Calculations on Co substituting for Al in fluorite-type PtAl2 in Fm-3m (1 in 16) with r²SCAN+rVV10 yield a DOS near E$_{F}$ (about ±0.4 eV) of 0.409 states/eV per atom, a spin polarisation near the Fermi level of -7.60 %, a total magnetization of the cell of 1.851 Bohr magnetons and a largest on-site spin moment of 2.024 Bohr magnetons.
Calculations on an isolated sheet of BiSeBr in P3m1, trigonal (4L) with rVV10 yield an electron band mass of 0.40 mₑ.